First-principles data

| crystal | case | functional | remark | Fermi contact hyperfine constant of ⁷⁵As [MHz] | ⁷⁵As dipolar hyperfine coupling A_dip (A∥ = A_iso + 2A_dip) [MHz] |
|---|---|---|---|---|---|
| zinc-blende GaAs | vacancy–beryllium defect pair (VAs–BeGa), charge +1, spin 1/2, about Cs symmetry, nucleus: As with 4 Ga at 2.45 to 2.46 Å, 6.19 Å from the atom with the most spin | r²SCAN on HSE06 geometries | this charge is never the stable one; the isotropic part lacks core polarization; in a test radical the isotropic part was over 25% off the all-electron value | 30.0 | 4.79 |